Simulation summary

Within r²SCAN+rVV10 on r²SCAN geometries, an excess Ca atom in non-crystalline Al2O3 (total charge +2, sample mean over the set of cells) (remark: not checked against measurements; a learned potential made the glass; may be too low, as a lower state was found) is found to have a barrier to migrate 10 Å from its lowest site of 4.05 eV.
an extra Li atom in porous organosilicate glass (SiCOH) with two methyl groups to three Si (charge +1, mean over cells) was studied in HSE06 on r²SCAN geometries (remark: not checked against measurements; the glass is a bond-switching model), where its barrier to migrate 10 Å from its lowest site equals 0.68 eV.